Calculated properties

Calculations on a defect pair of a substitutional silicon impurity at the gallium site and a gallium vacancy (SiGa–VGa) in zinc-blende GaP (space group F-43m, No. 216) (charge -1, spin 1/2, about C1 symmetry, nucleus: P with 4 Ga at 2.36 to 2.38 Å, 3.84 Å from the atom with the most spin, the lower in isotropic coupling's size of 2 such) with PBEsol on HSE06 geometries (remark: the isotropic part lacks core polarization; in a test radical the isotropic part was over 25% off the all-electron value) yield a ³¹P isotropic hyperfine interaction a_iso of 33.2 MHz and an axial hyperfine parameter b of phosphorus-31 (with A∥ = a + 2b) of 16.8 MHz.
Calculations on a defect pair of a substitutional selenium impurity at the phosphorus site and a phosphorus vacancy (SeP–VP) in cubic InP (space group F-43m, No. 216) (charge +1, spin 1/2, about C1 symmetry, nucleus: P with 4 In at 2.55 to 2.56 Å, 2.55 Å from the atom with the most spin) with r2SCAN on HSE06 geometries (remark: this charge is never the stable one; the isotropic part lacks core polarization) yield a ³¹P isotropic hyperfine interaction a_iso of 138 MHz and an axial hyperfine parameter b of phosphorus-31 (with A∥ = a + 2b) of 22.5 MHz.